Simulation summary

* hexagonal Cu5Y6Ca3Si5 [P-6m2, #187]: r²SCAN calculated Eg 0.0 eV
* cubic AlP2 [Pa-3, #205]: PBEsol, harmonic minimum PBEsol ω_opt at Γ (< 0 if imaginary) 116 cm-1, highest Γ-point phonon frequency without LO-TO splitting (PBEsol) 484 cm-1, minimum phonon wavenumber over wave vectors that double the unit cell (DFT-PBEsol, negative when imaginary) 84 cm-1, PBEsol frequency of the most unstable phonon mode (negative, or 0 if no mode is unstable) 0 cm-1, maximum phonon frequency (PBEsol) 484 cm-1, average phonon frequency (PBEsol) 253 cm-1